Computed values

PET-OMat-S+D3(BJ) (machine-learned potential) predicts that Ac4SiGeI4 (P2/m) (under biaxial strain of +2.4% in the (001) plane) has a mean in-plane stress, positive in tension of 1.101 GPa.
DFT-PBEsol gives Ca3Au2AgTl3 (P-62m) (under biaxial strain of +1.5% in the (0001) plane) a mean in-plane stress, positive in tension of 1.458 GPa.
DFT-r2SCAN gives Cu5AuAg2In6Sn2 (Fmm2) (under biaxial strain of +1.2% in the (010) plane) a mean in-plane stress, positive in tension of 1.145 GPa.
DFT-r2SCAN predicts that Ba5SnS6 (C2/m) (under biaxial strain of -3% in the (100) plane) has a mean in-plane stress, positive in tension of -2.245 GPa.
DFT-r2SCAN gives Sr2Zn3Ga4Si (P-4m2) (under biaxial strain of +0.8% in the (001) plane) a mean in-plane stress, positive in tension of 0.835 GPa.
DFT-PBEsol predicts that terbium monotelluride (Fm-3m) (under biaxial strain of -2% in the (110) plane) has a mean in-plane stress, positive in tension of -1.989 GPa.
DFT-r2SCAN predicts that FeCu3C6N6 (P-31m) (under biaxial strain of -1.5% in the (11-20) plane) has a mean in-plane stress, positive in tension of -0.281 GPa.
DFT (LDA) predicts that ScFeC2 (Amm2) (under biaxial strain of -0.8% in the (001) plane) has a mean in-plane stress, positive in tension of -2.458 GPa.
DFT-r2SCAN predicts that InGa3N3Sb (Cm) (+1.2% biaxial strain in the (001) plane) has a mean in-plane stress, positive in tension of 0.940 GPa.
DFT-PBEsol gives LaY3Hf4O14 (R-3m) (-1.5% (0001) biaxial strain, out-of-plane dimension fixed) a mean in-plane stress, positive in tension of -7.035 GPa.
PET-MAD-S 1.6+D3(BJ) (machine-learned potential) predicts that C6H14P4O4Te2 (P-1) (under biaxial strain of +2.4% in the (001) plane) has a mean in-plane stress, positive in tension of 0.363 GPa.
MS-B86bl gives Ta2Co2Al (P4/mbm) (+3% biaxial strain in the (001) plane) a mean in-plane stress, positive in tension of 7.225 GPa.